PET-OMAD-S (machine-learned potential) gives In3Ga [Pm-3m] a frequency of the lowest Γ-point optical mode (negative values denote imaginary frequencies) of 49.65 cm-1.
r2SCAN gives hexagonal W4TiN5 [P-6m2, hexagonal] an E_f of -0.55 eV/atom.
HSE06 gives tetragonal ordered Ag2Te0.5Se0.5 [P4mm, tetragonal] a ρ of 6.179 g/cm3, a ⟨d_NN⟩ of 2.575 angstrom, a unit cell dimension a of 6.037 angstrom, a cell length c of 4.704 angstrom and a mean Te-site bond distance (CN = 4) of 2.692 angstrom.
HSE06 predicts that tetragonal Ti4IrCu [P4/mmm, tetragonal] has a volume per atom of 15.3 Å³/atom.
HSE06 predicts that monoclinic WNb [P21/m, monoclinic] has a DOS within ~0.4 eV of E_F of 0.637 states/eV per atom.
r2SCAN gives rock-salt NaBr (-2% uniaxial deformation along [110]) an electron band mass of 0.33 m_0.
PBEsol gives rhombohedral Ag2InSnSb2 [R3m, rhombohedral] (-1.5% uniaxial deformation along [0001]) a volume per atom of 24.9 Å³/atom.
PBEsol predicts that trigonal Nb2W3Mo4 [P-3m1, trigonal] (under biaxial strain of +0.5% in the (0001) plane) has a frequency of the lowest Γ-point optical mode (negative values denote imaginary frequencies) of 117.9 cm-1.